First-principles data

C substituting for N at the (11-21) twin boundary in WC-type TaN, substituting on the most open N site, one solute atom per 0.66 nm² by r2SCAN (remark: not checked against measurements) -> segregation energy from a substitutional site in bulk TaN (negative if bound) -0.08 eV
a-In-Ga-Mg-O (In:Ga:Mg = 1:1:1) containing an H_i defect, hydroxyl O bridging two Ga at 1.97 and 2.34 Å and one Mg at 2.29 Å, 2.24 Å between H and the next-closest O, defect in the +1 state by r2SCAN (remark: a learned potential made the glass; this method's wavenumbers just missed their lab check) -> harmonic O-H stretch wavenumber 3620 cm-1, O-H bond length 0.974 Å, Bader charge of H 0.59 e
α-quartz SiO2(10-10) with a vicinal silanol density of 7.6 nm⁻², etch step (*O)2SiF2 + HF(g) + HF(g) → (*O)SiF3 + *OH + HF(g) (HF breaking the Si-O back bond, with a second HF as the proton's relay; once the site has reacted with 1 HF), simulation cell of 1.31 nm² by rev-vdW-DF2//r2SCAN+rVV10 (remark: not checked against measurements) -> co-adsorption energy of both molecules before reaction (negative if bound) -1.26 eV, reaction energy (from the separated reactants to the separated products) 0.07 eV, reaction energy (from the separated reactants to the separated products, at the best site found) -0.56 eV, reaction energy (from the separated reactants to the adsorbed products, before desorption) -0.18 eV
amorphous InGaZnO4 with 6.9 OH per nm², band of the rock of SiH2 bonded to two O (mixed with the skeletal bend at SiH2 bonded to two O; one mode per cell) at the reacting site after the step O-H* + O-SiH2(NHtBu)* → (O)2SiH2* + tBuNH2 (earlier: SiH2(NHtBu)2 binds at O-H and loses NHtBu as tBuNH2), 1.2 nm² cell by rev-vdW-DF2 (remark: not checked against measurements; one small patch, and a learned potential made the glass; the product may have lower forms) -> infrared intensity (per cell, field normal to the surface) 25 km/mol
bare (110) surface of In0.5Ga0.5As, etch step *AsH2 + *AsH → *As + AsH3(g) (AsH3 forming from AsH2 and a neighbouring AsH; once the site has reacted with 3 HCl), simulation cell of 1.46 nm² by rev-vdW-DF2//r2SCAN+rVV10 (remark: not checked against measurements; the alloy is an ordered stand-in; the initial surface may have a lower form; the product's form varies between like surfaces) -> reaction energy (to the adsorbed products, before desorption) 0.57 eV
wurtzite AlN in P63mc, B on Al's site next to a vacancy of N, charge 0, spin 1/2, about Cs symmetry, nucleus: N with 1 B at 1.62 Å and 3 Al at 1.91 to 1.94 Å, 1.62 Å from the atom with the most spin, mean of 2 alike by DD-PBE0 on HSE06 geometries -> isotropic ¹⁴N hyperfine coupling a 9.12 MHz, axial ¹⁴N hyperfine coupling b (A∥ = a + 2b) 1.69 MHz, quadrupole coupling eQVzz/h of ¹⁴N 1.42 MHz, net spin on the atom (in its Voronoi cell) 0.035 electrons
Hf0.5Zr0.5O2/SiO2 gate stack on Si(001), Zr atom (bonded to 6 O at 2.03 to 2.28 Å and 1 H at 2.05 Å; bonded to the added H; 5.0 Å into the amorphous Hf0.5Zr0.5O2 from the SiO2/Hf0.5Zr0.5O2 interface nearest the channel's upper face) at interstitial H (charge -1; 4.7 Å into the amorphous Hf0.5Zr0.5O2 from the SiO2/Hf0.5Zr0.5O2 interface nearest the channel's lower face) in a stack by HSE06 ΔSCF (remark: atoms' shifts narrowly missed their lab check; one small model of the interface; a final state kept from drawing electrons into an empty level) -> core-level Zr 3d binding-energy shift (relative to the mean line inside the amorphous Hf0.5Zr0.5O2 without the defect) -0.46 eV
elementary step CH3CH(CH3)OH* → CH3C(CH3)OH* + H* on I-covered Mo(110) with 5.3 preadsorbed I atoms per nm², in-plane cell area 1.12 nm² by harmonic transition-state theory on rev-vdW-DF2 (remark: this method missed its lab check on clean surfaces' barriers; the layer rearranges into a higher form than its reference, and a lower one may exist; may be too fast, as any rise to the separated fragments isn't counted) -> log10 of the forward rate constant in s⁻¹ (200 °C) -3.7, log10 of the forward rate constant in s⁻¹ (300 °C) -0.9, log10 of the forward rate constant in s⁻¹ (400 °C) 1.1, log10 of the reaction probability per collision from the gas (300 °C, if the layer doesn't block it) -12.1
zinc-blende GaSb in F-43m, Sb on Ga's site, in its lowest form at each charge by HSE06 (remark: a charge isn't stable at this strain; not checked against measurements) -> change in formation energy at a hydrostatic volume change of +1.5% (charge 0) -120 meV, change in formation energy at +2% biaxial strain in the (001) plane (charge 0) -205 meV
amorphous gallium-zinc oxide (5:1 Ga:Zn), Ga atom (bonded to 5 O; 3.38 Å from the defect) at an O vacancy with one H 4.0 Å away (charge +1; as H on metal; the missing O was bonded to 3 Ga; the metals nearest to the vacant site are Ga at 1.7 Å, Ga at 2.1 Å, Ga at 2.4 Å, Ga at 3.0 Å and Ga at 3.4 Å) by r2SCAN (remark: not checked against measurements; a learned potential made the glass; includes a lasting rearrangement of the glass; without the cell's charged background, about 0.2 eV higher per unit of positive charge; with the core hole its sign may differ) -> initial-state Ga 1s binding-energy shift (relative to its element's mean in the defect-free film) -0.22 eV, initial-state Ga 1s binding-energy shift (relative to the same atom without the defect) 0.01 eV
oxidation of the Ge–Ge bond in the Ge model cluster GeH(GeH3)(OH)-GeH3 by aqueous H2SO5, stepwise oxidation mechanism, with 3 additional explicit waters, etchant as a preformed complex at 1 M by ωB97M-V/SMD//B3LYP-D4 (remark: this method missed its lab check; the change with temperature is unreliable; B3LYP-D4 and ωB97M-V disagree, so the saddle may be misplaced; probably too high, as this functional overestimates saddles with a long O-O bond; ωB97M-V's barriers for Ge and SiGe are far above those from measured etch rates) -> Gibbs energy barrier at 80 °C (largest rise from the reactants or any minimum reached first) 113.4 kJ/mol, log10 of the Eyring rate per bond in s⁻¹ (80 °C, 1 mol/L of preassociated etchant) -3.9, Gibbs energy barrier at 130 °C (largest rise from the reactants or any minimum reached first) 122.0 kJ/mol, log10 of the Eyring rate per bond in s⁻¹ (130 °C, 1 mol/L of preassociated etchant) -2.9
a-InGaZnO (In:Ga:Zn = 5:1:6), O atom (bonded to 1 In and 3 Zn; 2.89 Å from the defect) at interstitial H (charge -1; as a hydroxyl; nearest metals Zn at 2.4 Å, In at 2.4 Å, Zn at 2.4 Å, In at 2.5 Å and Zn at 2.9 Å) by HSE06 on r2SCAN geometries (remark: such values missed their lab check; a learned potential made the glass; the structure isn't a minimum in HSE06; it may ionize in a larger cell; metals trap two of the electrons, and in HSE06 such forms are almost never as stable as charge +1) -> quadrupole coupling C_Q of ¹⁷O 1.54 MHz